LC-ωPBE run on C dangling bond (backed by three Si, a C adatom on the hollow site) near the interface of SiO2 on the polar faces of 4H-SiC (model 4), 0.5 Å into the amorphous SiO2 from interface 1, the Si face, (0001), of 4H-SiC against SiO2, total charge 0, reaction: C• + H2 → C-H + H (remark: one path at one site in one model; the released atom ends up bonded, not free; the same calculation in HSE06 missed its lab check) finished: energy of the initial state relative to the neutral dangling bond alone and H2 in the gas = 0.11 eV, energy of the transition state relative to the neutral dangling bond alone and H2 in the gas = 0.63 eV, energy of the final state relative to the neutral dangling bond alone and H2 in the gas = -2.49 eV, reaction energy from separated reactants to separated products = -0.20 eV
RPBE run on Si_db (back-bonded to three O) near the interface of a nitrided SiO2 film on a Si(110) substrate, 6.1 Å into the amorphous SiO2 from interface 1, total charge 0, reaction: Si• + H2 → Si-H + H (remark: one path at one site in one model; the same calculation in HSE06 missed its lab check) finished: energy of the initial state relative to the neutral dangling bond alone and H2 in the gas = 0.15 eV, energy of the transition state relative to the neutral dangling bond alone and H2 in the gas = 0.70 eV, energy of the final state relative to the neutral dangling bond alone and H2 in the gas = 0.68 eV, reaction energy from separated reactants to separated products = 0.55 eV